Computed values

Task: estimate the HSE06 ΔSCF on r2SCAN+rVV10 geometries result for an In atom (bonded to 2 Si of the surface) of reacted InCl3 (split into In (on Si) and 3 × Cl (on Si)) on bare Si(100) in the p(2×2) buckled-dimer reconstruction (adsorbed at an areal density of 0.85/nm²) (remark: its lab check passed, but had no case like this; its calibration, in a metal, may not carry over; other products may be lower; less sure, as electrons probably drifted into a level that the hole pulls down).
Answer: binding energy E$_{b}$ of the indium 3d5/2 level with respect to the vacuum level of the surface without adsorbates (calibrated to one measured line) 449.93 eV

Q: What does RPBE ΔSCF on r2SCAN+rVV10 geometries give for an In atom (bonded to 5 C) of gaseous (cyclopentadienyl)indium (InCp) (gas phase, single molecule) (remark: its lab check passed, but lacked some of these elements; its calibration, in a metal, may not carry over)?
A: The In 3d5/2 photoelectron peak position on a vacuum-referenced binding-energy scale calibrated with one experimental line is 450.52 eV.